Computed values

formula, space group, method, result
Sn2In2Rh3, R-3m, DFT-r2SCAN, unscreened free-electron (Drude) plasma energy 3.96 eV; lowest principal unscreened plasma frequency 2.85 eV; ħω of the lowest plasmon 15.57 eV; −ε_1/ε_2 at 633 nm 0.23; total solar absorptance of an opaque surface 44 %; VLT (10 nm film) 32 %
NiYC, P42/mmc, DFT-r2SCAN, 400–700 nm absorption cross section per volume of a sphere in water in the small-particle limit 19 μm²/μm³; 700–1350 nm absorption cross section per volume of a sphere in water in the small-particle limit 6.9 μm²/μm³
IrLi2K2O4, C2/m, r2SCAN shifted to the HSE06 gap, direct-transition absorption onset at α = 10 × 10⁴ cm⁻¹ 1.57 eV; absorption coefficient at 589 nm from direct transitions 22 per μm; η_max of an ideal 0.5 μm thick solar cell (direct transitions only) 25.0 %
Ti2Sn(PO4)3, R-3c, DFT-HSE06, calculated bandgap 0.35 eV
NaScW2O8, P2/c, DFT-r2SCAN, V_zz at the Na nucleus -0.71 ×10²¹ V/m²; quadrupole asymmetry parameter for sodium 0.08; unsigned quadrupole coupling constant (QCC) of Na 1.78 MHz; highest-frequency Na NQR line 0.893 MHz; V_zz at the Sc nucleus 2.61 ×10²¹ V/m²; quadrupole asymmetry parameter for scandium 0.80
Y6CoI10, P-1, r2SCAN+rVV10 shifted to the HSE06 gap, RI at 589 nm (vibration direction 6° from a) 2.07; index of refraction at 589 nm along a principal axis tilted 21° from b 2.46; index of refraction at 589 nm for light polarized 34° from the c-axis 2.54
InZn4Ag4, I4/mmm, DFT-r2SCAN, Ag 4d projected DOS at the Fermi level (states/eV per Ag atom) 0.038; Zn 3d projected DOS at the Fermi level (states/eV per Zn atom) 0.005; In 5s projected DOS at the Fermi level (states/eV per In atom) 0.076; In 5p projected DOS at the Fermi level (states/eV per In atom) 0.49
NbTi3O8, Cmc21, r2SCAN+U, net magnetic moment μ 0.00 Bohr magnetons per atom